First-principles data

compound  space group  case  functional  remark  result  lab value
tetragonal scheelite VBiO<sub>4</sub>  -  -1.5% (110) biaxial strain  HSE06  -  theoretical E<sub>g</sub> 3.19 eV  -
NbAlPb<sub>2</sub>O<sub>6</sub>  Fm-3m  -  r2SCAN+rVV10  -  atomic volume 12.0 Å3/atom  -
CdKP  P4/nmm  -  r2SCAN  -  effective mass of electrons 0.15 m0  -
SnSi4C3Ge2  Cm  -  HSE06  -  theoretical E<sub>g</sub> 0.00 eV  -
Zn<sub>2</sub>Cd<sub>4</sub>STe<sub>5</sub>  P3m1  -  PBEsol  -  elastic constant C<sub>33</sub> 82.46 GPa; elastic constant C<sub>44</sub> 13.85 GPa; Poisson's ratio from the Hill-averaged bulk and shear moduli 0.355; v<sub>L</sub> (polycrystal) 3.354 km/s; S-wave velocity of the polycrystalline material 1.590 km/s; θ<sub>D</sub>^el 170.4 K  -
Al<sub>2</sub>In<sub>3</sub>As<sub>5</sub>  R3m  -  GW (G₀W₀@r2SCAN)  -  theoretical smallest direct gap 1.092 eV  -
CdPdYGe<sub>2</sub>  I-4m2  -  PBEsol+SOC  doubtful: it includes the strain energy of another functional's geometry  heat of formation -0.59 eV atom⁻¹  -
Pb<sub>3</sub>Ge<sub>5</sub>  Pmm2  -  BEEF-vdW  -  heat of formation 0.22 eV atom⁻¹  -
Mg<sub>4</sub>PbTeS<sub>2</sub>Se<sub>2</sub>  Cm  -  SOGGA  doubtful  harmonic mean of the directional hole effective masses 0.448 m0  -
MoHfS<sub>2</sub>Te<sub>2</sub>  P-3m1  -  HSE06  -  theoretical E<sub>g</sub> 0.00 eV  -
K<sub>3</sub>RbI<sub>4</sub>Br<sub>2</sub>Cl<sub>2</sub>  P1  -  PET-MAD-S 1.6 (machine-learned potential)  -  atomic volume 40.4 Å3/atom  -
Fe2AlSi  P4/mmm  -  LDA  -  bulk modulus B 241 GPa  -
SrTeO<sub>4</sub>  P2/c  -  PBEsol  -  lowest zone-center optical phonon frequency (negative if imaginary) 47.82 1/cm; average high-frequency dielectric constant 3.787; static refractive index n(0) averaged over directions 1.946  -
montroydite (HgO)  Pnma  -  HSE06+BSE  -  ground-state direct-exciton binding energy 0.529 eV  -
Pb<sub>2</sub>Se<sub>3</sub>S  Fmm2  -  BEEF-vdW  -  highest zone-center phonon frequency of the computed cell 348.8 1/cm  -
BiSb  R3m  -  PBEsol  -  lattice parameter a 4.430 Å; cell length c 11.37 Å; ρ<sub>calc</sub> 8.527 g/cm3; average nearest-neighbor distance 3.007 Å  BiSb (R-3m): density = 8.392 g/cm³ (284.15 K, specific gravity of Bi-Sb alloy)